{"formula": "Zr₃TiWSi₃", "sg": "P6̄c2", "case": "hafnium incorporated on the titanium sublattice (Hf_Ti), sublattice concentration 1/4", "xc": "PET-MAD-S 1.6 (machine-learned potential)", "substitution energy [eV]": 0.3}